First-principles data

B4AsP3 (P-43m) | r²SCAN | heat of formation: -0.38 eV per atom
TiNiRu5 (P4/mmm) | HSE06 | heat of formation: 0.27 eV per atom
Ca2MnO3 (P-3m1) | r²SCAN | heat of formation: -2.75 eV per atom
TaRhCu2 (I4/mmm) | HSE06 (remark: doubtful: it includes the strain energy of another functional's geometry) | heat of formation: -0.20 eV per atom
W6GeSi (Pm-3) | r²SCAN | heat of formation: 0.06 eV per atom
HfTaB4 (P6/mmm) | RPA@r2SCAN | heat of formation: -0.85 eV per atom
ordered Hg0.6Zn0.4Te (R3m) | LDA (remark: doubtful: it includes the strain energy of another functional's geometry) | heat of formation: -0.21 eV per atom
Ba4Ag (Pm-3m) | HSE06 | heat of formation: -0.08 eV per atom
Sn4Se2STe (Cmmm) | HSE06 | heat of formation: -0.33 eV per atom
Ti5Ag3 (P-4m2) | WC (remark: doubtful: it includes the strain energy of another functional's geometry) | heat of formation: 0.03 eV per atom
Y2Sc2Sn2N (I4/mmm) | LDA | heat of formation: -1.33 eV per atom
TiSi3O8 (Pmmm) | r²SCAN | heat of formation: -2.95 eV per atom
Hf3TiCN3 (Pmm2) | r2SCAN-L | heat of formation: -1.71 eV per atom
Ga4Al2AsSb5 (P3m1) | r2SCAN+rVV10+SOC | heat of formation: -0.23 eV per atom
ZrV2N3 (P4/nmm) | mBEEF | heat of formation: -1.21 eV per atom
ordered CsNa0.5Li0.5Te0.75Se0.25 (Fmm2) | r2SCAN+D3(BJ) (remark: doubtful: it includes the strain energy of another functional's geometry) | heat of formation: -1.27 eV per atom
KNaCdSnS4 (I-4) | r²SCAN | heat of formation: -1.02 eV per atom
InAuAs2 (P2/m) | LDA (remark: doubtful: it includes the strain energy of another functional's geometry) | heat of formation: -0.05 eV per atom
BeCdO2 (P-4m2) | RPA@r2SCAN | heat of formation: -1.90 eV per atom
Y4RuZn3 (P4/mmm) | PET-OMat-S (machine-learned potential) | heat of formation: -0.38 eV per atom
Al6BAs7 (R3m) | HSE06 (remark: doubtful: it includes the strain energy of another functional's geometry) | heat of formation: -0.44 eV per atom
LaY2ZrO (P4/mmm) | HSE06 (remark: doubtful: it includes the strain energy of another functional's geometry) | heat of formation: -1.09 eV per atom
Hf3ZrZn2N2 (Cm) | PET-OMat-S (machine-learned potential) | heat of formation: -1.01 eV per atom
LaY2Ga (P4/mmm) | HSE06 (remark: doubtful: it includes the strain energy of another functional's geometry) | heat of formation: -0.34 eV per atom